Calculated properties

With PET-OMAD-S (machine-learned potential), we obtain for WRuSiGe3 (Cm) a K0 of 176 GPa.
Calculations on Ti₂WAl₃ (R-3m) with PBEsol yield a K0 of 145 GPa.
With PBEsol, we obtain for Nb₃MoAl₂C₂ (P3m1) (remark: without LO-TO splitting) a highest optical phonon frequency at Γ of 658 cm⁻¹.
With HSE06, we obtain for LiNbIrGa (F-43m) a calculated VBM–CBM gap of 1.04 eV.